{"formula": "B82 Ni2In", "xc": "r2SCAN", "real permittivity ε′ at 633 nm": -4.4, "imaginary permittivity ε″ at 633 nm": 11}
{"formula": "cubic La4IrZn", "sg": "F-43m", "xc": "r2SCAN", "real permittivity ε′ at 633 nm": -13, "imaginary permittivity ε″ at 633 nm": 21}